Calculated properties

crystal  space group  case  functional  remark  result
indium aluminum nitride In2AlN3  Cmc21, orthorhombic  vacant aluminum site (Va_Al)  r²SCAN with HSE06 band edges  further charges may be stable  (3+/2+) triple donor level above the valence band 1.11 eV; (3+/2+) triple donor level below the conduction band 0.95 eV; (2+/+) double donor level above the valence band 1.50 eV; (2+/+) double donor level below the conduction band 0.56 eV; (+/-) transition level above the valence band 1.97 eV; (+/-) transition level below the conduction band 0.09 eV
Al5C3N  P63/mmc  C on N's site  DD-RSH-CAM  further charges may be stable  (0/-) acceptor level above the valence band 0.70 eV; (0/-) acceptor level below the conduction band 1.87 eV
pseudowollastonite (CaSiO3)  C2/c  F on O's site, site 8f at 0.15 0.15 0.19  HSE06  -  (+/-) transition level above the valence band 5.04 eV; (+/-) transition level below the conduction band 1.50 eV
Ga2SiS  I-42d, tetragonal  vacant silicon site (Va_Si)  r²SCAN with HSE06 band edges  further charges may be stable  (2+/0) transition level above the valence band 0.33 eV; (2+/0) transition level below the conduction band 1.78 eV; (0/2-) transition level above the valence band 1.00 eV; (0/2-) transition level below the conduction band 1.11 eV